Q: What does derived from a search for surface states (r2SCAN) give for As1 O4 Y1 (Cmcm) (remark: may differ on a face or cut of like energy)?
A: The semilocal E_g(surface)/E_g(bulk) is 95 %.